We ran DFT-HSE06 on F at an interstitial site adjacent to a Mo-on-In substitution (Fᵢ–Mo_In) in bixbyite indium oxide (charge 0, spin 1, on the In site with 6 O at a mean 2.19 Å, about C1 symmetry, nucleus: In with 6 O at 2.17 to 2.22 Å, 3.39 Å from the atom with the most spin) (remark: the isotropic part lacks core polarization) and found that its isotropic ¹¹⁵In hyperfine coupling a is 106 MHz and its axial ¹¹⁵In hyperfine coupling b (A∥ = a + 2b) is 1.53 MHz.